Computed values

orthorhombic nickel vanadium oxide NiVO4 (space group Imma, no. 74) by r2SCAN+U -> mean spins with what they induce (Ni) 1 μB